[GGA-PBEsol] tetragonal BaNi₂As₂(101) surface, 11.6 Å thick layer: mean nearest-neighbour distance = 2.484 Å, slab thickness d between the centres of the outermost atoms = 10.57 Å, min. internuclear distance = 2.252 Å
[GGA-PBEsol] delta-AuSn(101̄0) surface, 7.5 Å thick layer: mean nearest-neighbour distance = 2.777 Å, slab thickness d between the centres of the outermost atoms = 5.790 Å, min. internuclear distance = 2.768 Å
[GGA-PBE] CsCl-type TiRu(110) surface, 10.9 Å thick layer: mean nearest-neighbour distance = 2.617 Å, slab thickness d between the centres of the outermost atoms = 8.736 Å, min. internuclear distance = 2.541 Å
[LDA] BaCaPt₃O₈ (R3m, rhombohedral) (remark: doubtful): mean nearest-neighbour distance = 2.069 Å, unit-cell parameter a = 6.324 Å
[GGA-PBEsol] CdIn₂Se₄ (cadmium indium selenide) (I4̄2m, tetragonal), (101) slab, 5.2 Å thick layer: mean nearest-neighbour distance = 2.602 Å, slab thickness d between the centres of the outermost atoms = 3.729 Å, min. internuclear distance = 2.569 Å
[GGA-PBEsol] Zn2Ti3O8 (R-3m), (0001) surface, 4.7 Å film: mean nearest-neighbour distance = 1.907 Å, slab thickness d between the centres of the outermost atoms = 2.817 Å, min. internuclear distance = 1.871 Å
[r²SCAN] TaNbAsP(010) surface (Imm2, orthorhombic), 6.8 Å thick layer: mean nearest-neighbour distance = 2.510 Å, slab thickness d between the centres of the outermost atoms = 5.592 Å, min. internuclear distance = 2.460 Å
[GGA-PBEsol] GaVC₂(112̄0) surface (P6₃mc, hexagonal), 6.6 Å thick layer: mean nearest-neighbour distance = 1.889 Å, slab thickness d between the centres of the outermost atoms = 5.292 Å, min. internuclear distance = 1.817 Å
[GGA-PBEsol] HfTiGe2 (Amm2), (010) surface, 7.6 Å film: mean nearest-neighbour distance = 2.668 Å, slab thickness d between the centres of the outermost atoms = 5.985 Å, min. internuclear distance = 2.607 Å
[LDA] RuIrCo(112̄0) surface (P3m1, trigonal), 6.6 Å thick layer: mean nearest-neighbour distance = 2.438 Å, slab thickness d between the centres of the outermost atoms = 5.070 Å, min. internuclear distance = 2.355 Å
[GGA-PBEsol] Mg2Ag (I4/mmm), (001) surface, 5.0 Å film: mean nearest-neighbour distance = 2.817 Å, slab thickness d between the centres of the outermost atoms = 3.108 Å, min. internuclear distance = 2.817 Å
[GGA-PBEsol] TaW₂Mo(001) surface (C2/c, monoclinic), 4.5 Å thick layer: mean nearest-neighbour distance = 2.603 Å, slab thickness d between the centres of the outermost atoms = 2.296 Å, min. internuclear distance = 2.560 Å
[GGA-PBE] SrPtAs(112̄0) surface (P6₃/mmc, hexagonal), 6.4 Å thick layer: mean nearest-neighbour distance = 2.691 Å, slab thickness d between the centres of the outermost atoms = 4.458 Å, min. internuclear distance = 2.403 Å
[GGA-PBEsol] GaAl₂(100) surface (C2/m, monoclinic), 21.0 Å thick layer: mean nearest-neighbour distance = 2.828 Å, slab thickness d between the centres of the outermost atoms = 18.95 Å, min. internuclear distance = 2.826 Å
[PBE+D3(BJ)] TiSSe (R3m, rhombohedral), ultrathin sheet, 1L: mean nearest-neighbour distance = 2.473 Å, thickness excluding van der Waals radii = 3.130 Å, unit-cell parameter a = 3.377 Å
[GGA-PBE] ordered Al₀.₇₅In₀.₂₅(100) surface (I4/mmm, tetragonal), 4.2 Å thick layer: mean nearest-neighbour distance = 2.901 Å, slab thickness d between the centres of the outermost atoms = 3.877 Å, min. internuclear distance = 2.761 Å